Task: estimate the r2SCAN result for O-deficient site (V_O) with 2 H added, close to the a-ZrO₂/a-Al₂O₃ interface (0.1 angstroms inside the Al₂O₃ (amorphous) from interface 1) (remark: one site in one model; a metastable level in HSE06; the same calculation in HSE06 missed its lab check).
Answer: thermodynamic transition level ε(+1/0) relative to the valence band maximum of amorphous ZrO₂ 1.90 eV

Task: estimate the HSE06 result for oxygen vacancy (V_O) close to the interface between amorphous ZrO₂ and amorphous SiO₂ (a-ZrO₂ side, 3.0 Å from interface 2, site with 4 Zr nearest neighbors) (remark: one site in one model; the glass itself may hold the carrier; a lower structure may be missing; this method missed its lab check).
Answer: thermodynamic transition level ε(+2/0) relative to the valence band maximum of amorphous ZrO₂ 4.82 eV, E_CBM(a-ZrO₂) − ε(+2/0) 0.24 eV, thermodynamic transition level ε(+2/0) relative to the valence band maximum of amorphous SiO₂ 5.33 eV and E_CBM(a-SiO₂) − ε(+2/0) 2.14 eV